Computed values

We ran DFT-HSE06 on Cu on Si's site near the interface of pseudomorphic Si0.75Ge0.25 on Si(001) (d = 2.0 Å into Si from interface 1, 4 bonded Si neighbours) (remark: one site in one model) and found that its integrated spin density in charge state +1 is 0.00 μB, its nearest-neighbour distance of the Cu atom (Cu–Si), q = +1 is 2.319 angstrom and its intrinsic atomic orbital (IAO) partial charge of Cu in charge state +1 is 0.64 e. When one H2 molecule on free-standing monolayer 1H-WS2 with a vacancy of one W and three of its S neighbours (cut from the upper face) (bond-broken, chemisorbed state) is calculated with r2SCAN+rVV10 (remark: the defect has reconstructed, with an atom moved to another site; one such state, which may not be the lowest), the total magnetization is 0.00 μB. We ran DFT-HSE06 on the Se_N substitutional at an N dangling-bond site with two Al and one Ga neighbour, near a Si$_{3}$N$_{4}$/polar-face Al$_{0.25}$Ga$_{0.75}$N interface (1.0 Å deep in Al$_{0.25}$Ga$_{0.75}$N, interface 2, N-face (000-1) Al$_{0.25}$Ga$_{0.75}$N/Si$_{3}$N$_{4}$) (remark: one site in one model; its depth differs with its charge) and found that its integrated spin density in charge state +1 is 1 μB, its nearest-neighbour distance of the Se atom (Se–Ga), q = +1 is 2.373 angstrom, its intrinsic atomic orbital (IAO) partial charge of Se in charge state +1 is -0.20 e and its maximum on-site spin moment from Hirshfeld partitioning, on N, charge state +1 is 0.65 μB. We ran DFT-HSE06 on V_O–H complex near the a-HfO$_{2}$/a-Al$_{2}$O$_{3}$ interface (z = 1.9 Å into amorphous HfO$_{2}$, with z = 0 at interface 1) (remark: one site in one model) and found that its integrated spin density in charge state -1 is 0.00 μB, its nearest-neighbour distance of the H atom (H–Hf), q = -1 is 2.018 angstrom and its intrinsic atomic orbital (IAO) partial charge of H in charge state -1 is -0.33 e. When N on Si's site near the interface of SiO2 on Si(001) (1.4 Å into the Si from interface 2, at a site bonded to 4 Si) is calculated with DFT-HSE06 (remark: one site in one model), the integrated spin density in charge state -1 is 0.00 μB, the nearest-neighbour distance of the N atom (N–Si), q = -1 is 1.785 angstrom and the intrinsic atomic orbital (IAO) partial charge of N in charge state -1 is -1.04 e. We ran DFT-HSE06 on interstitial hydrogen close to the interface between HfO$_{2}$ and GaN(0001) (2.4 Å inside GaN from interface 2, where its N face (000-1) meets HfO$_{2}$, charge +1 geometry bonded to 1 N, charge -1 geometry bonded to 3 Ga) (remark: one site in one model) and found that its integrated spin density in charge state 0 is 1 μB, its intrinsic atomic orbital (IAO) partial charge of H in charge state 0 is 0.05 e and its maximum on-site spin moment from Hirshfeld partitioning, on H, charge state 0 is 0.32 μB. When an O vacancy with added NH near the interface of SiO2 on the polar faces of GaN (a-SiO$_{2}$/GaN(0001) Ga-face, interface 1, 0.7 Å into the a-SiO$_{2}$) is calculated with DFT-HSE06 (remark: one site in one model), the integrated spin density in charge state 0 is 0.00 μB. When V_O–S complex near the a-HfO$_{2}$/a-In$_{2}$O$_{3}$ interface (z = 2.4 Å into amorphous In$_{2}$O$_{3}$, with z = 0 at interface 1) is calculated with DFT-HSE06 (remark: one site in one model), the integrated spin density in charge state +2 is 0.00 μB, the nearest-neighbour distance of the S atom (S–O), q = +2 is 1.632 angstrom and the intrinsic atomic orbital (IAO) partial charge of S in charge state +2 is 0.29 e.